Computed values

Compound  Symmetry  Method  Result
rhombohedral Ag1 Al2 Au4 Y1  R-3m, rhombohedral  r2SCAN  per-atom electron population of the occupied Y(4d) states 2.0; occupied Y 4d band centre relative to E_F -2.60 eV; per-atom electron population of the occupied Ag(4d) states 9.8; occupied Ag 4d band centre relative to E_F -4.86 eV; per-atom electron population of the occupied Au(5d) states 9.6; occupied Au 5d band centre relative to E_F -5.15 eV
hexagonal P1 Sb1 Ti1 Zr1  P-6m2, hexagonal  r2SCAN  per-atom electron population of the occupied Zr(4d) states 3.2; occupied Zr 4d band centre relative to E_F -2.70 eV; per-atom electron population of the occupied Ti(3d) states 3.0; occupied Ti 3d band centre relative to E_F -2.19 eV; per-atom electron population of the occupied Sb(5s) states 1.6; occupied Sb 5s band centre relative to E_F -9.65 eV